DFT results

crystal & system & functional & remark & bond dissociation energy at 0 K [eV] \\
\hline
gas-phase dissociation InMe(SiH3) → In(SiH3) + CH3 & - & CCSD(T)//ωB97X-D3(BJ) & not checked against measurements & 1.19 \\
Nb(OH)4(g) dissociating to Nb(OH)3(g) and OH(g) & - & ωB97M-V//ωB97X-D3(BJ) & not checked against measurements; a ground state's spin is unsure & 4.39 \\
gas-phase dissociation NHtBu → (CH3)2CNH + CH3 & parent molecule: tert-butylaminyl radical & PBE0-D3(BJ)//ωB97X-D3(BJ) & not checked against measurements & 0.67 \\
gas-phase dissociation BCl3(OMe2) → BCl3 + Me2O & - & r²SCAN-D4//ωB97X-D3(BJ) & not checked against measurements & 0.46 \\